Simulation summary

r²SCAN with half a core hole run on a-InGaZnO₄ (low density, 5.53 g/cc), O atom (neighbours In at 2.06 Å (which has 6 O), In at 2.14 Å (5 O), In at 2.16 Å (6 O), In at 2.42 Å (6 O)), defect-free, quenched sample 4, 1 eV broadening, energy scale calibrated to ZnO's measured peak (remark: such values missed their lab check; a learned potential made the glass) finished: onset of the O K-edge absorption (where the cross-section reaches 0.25 Mb) = 531.33 eV, centroid of the O K-edge absorption (over 528 to 548 eV) = 538.57 eV, peak energy of the O K-edge absorption (1st of 4 peaks) = 533.4 eV, peak energy of the O K-edge absorption (2nd of 4 peaks) = 537.0 eV, peak energy of the O K-edge absorption (3rd of 4 peaks) = 539.6 eV, peak energy of the O K-edge absorption (4th of 4 peaks) = 542.1 eV